First-principles data

Task: estimate the r2SCAN on HSE06 geometries result for the La_Al–Si_Al pair in α-Al2O3 (#167) (charge 0, spin 1/2, about C1 symmetry, nucleus: Si with 3 O at 1.69 to 1.72 Å, part of the defect and with the most spin) (remark: this charge is never the stable one).
Answer: net unpaired spin inside the atomic Voronoi polyhedron 0.507 electrons

Q: What does DD-PBE0 on HSE06 geometries give for Ge on Y's site next to Si on Y's site in cubic Y2O3 (Ia-3) (charge +1, spin 1/2, on the Y site with 6 O at a mean 2.28 Å and the Y site with 6 O at a mean 2.28 Å, about C1 symmetry, nucleus: Si with 4 O at 1.66 to 1.69 Å, part of the defect, 3.97 Å from the atom with the most spin) (remark: this charge is never the stable one)?
A: The net unpaired spin inside the atomic Voronoi polyhedron is 0.001 electrons.